Computed values

crystal  case  functional  remark  result
atomic Co adsorbed on Co/Si-terminated CoSi(100) precovered with 15.4 Si per nm²  A = 1.17 nm²  optB88-vdW//rev-vdW-DF2  the same calculation in rev-vdW-DF2 missed its lab check on clean surfaces; the surface itself rearranges; the layer rearranges into a higher form than its reference, and a lower one may exist  ΔE_form vs. Co(s) -1.14 eV; E_ads − E_ads(clean surface), positive if weaker -2.22 eV
gas-phase reaction MoCl4 + HCOOH → Mo(HCOO)Cl3 + HCl  -  ωB97X-D3(BJ)  -  bond length r(Mo–Cl) (reactant 1, reacting bond) 2.22 Å; Mo-Cl Mayer BO (reacting bond, reactant 1) 1.12; Hirshfeld charge q_Mo in reactant 1 0.61 e; r(H-O) for the reacting bond of reactant 2 0.97 Å; Mayer bond order of the reacting H-O bond in the second reactant 0.95
InGaZnO4 in a low-density amorphous state at 4.75 g/cm³  Zn atom (bonded to 4 O; 3.80 Å from the defect) at an O vacancy holding two H (charge 0; as two H on metals; the missing O was bonded to 2 In and 1 Ga; nearest metals Ga at 1.7 Å, In at 2.0 Å, In at 2.4 Å, Ga at 3.3 Å and Zn at 3.8 Å)  LAK on r²SCAN geometries  such values missed their lab check; a learned potential made the glass  C_Q(⁶⁷Zn) -27.0 MHz
surface reaction CH3C(CH2)C(CH3)CHO(ads) + O(ads) → CH3C(CH)C(CH3)CHO(ads) + OH(ads) on Ru(10-15)  -  rev-vdW-DF2  not checked against measurements  reaction energy for separately adsorbed reactants and products 0.62 eV